Simulation summary

crystal	symmetry	theory	result	lab value
Y2ScN3	#71	r²SCAN	formation energy per atom -1.97 eV atom⁻¹	-
MgVSi2O6	C2/c	BEEF-vdW	net magnetization 0.00 Bohr magnetons per atom	-
Mg2CoTa2O8	#15	r2SCAN+U	max. atomic moment 2.50 μB; saturation magnetisation μ_0M_s 0.00 T; energy change from FM to the most stable non-FM ordering -3 meV per magnetic atom	-
Hg8Se7S	#216	r²SCAN	mean atomic volume 29.1 Å^3/atom	-
Y2ZnS4	Pnma	r2SCAN+rVV10	modulus of rigidity 29 GPa; Young's modulus 77 GPa	-
Pt15CuSi8	#119	r²SCAN	modulus of rigidity 67 GPa; Young's modulus 183 GPa	-
C49-TiSi2	-	PBEsol	calculated density 4.14 g/cm^3; energy relative to competing phases -103 meV per atom; DOS at the Fermi level 0.26 per eV per atom	density = 3.85 g/cm³ (C49, X-ray)
Pt3TlAs	P4/nmm	r2SCAN+rVV10	modulus of rigidity 45 GPa; Young's modulus 121 GPa	-